crystal, theory, remark, thermodynamic energy threshold E_thr at 0 K [eV]
gas-phase dissociative electron attachment e⁻ + GaMe(PH3) → Ga(PH3)⁻ + CH3, B2GP-PLYP-D3(BJ)//ωB97X-D3(BJ), not checked against measurements, 2.28